Ta2N (P-31m), He trapped at a vacancy of N, the lowest of the inequivalent N sites, He next to 3 Ta by r2SCAN+rVV10 on rescaled r2SCAN geometries (remark: not checked against measurements) => interstitial He–vacancy binding energy without zero-point correction (positive = attractive) 1.16 eV, He–vacancy binding energy (relative to interstitial He, positive for attraction, with r2SCAN ZPE correction) 1.15 eV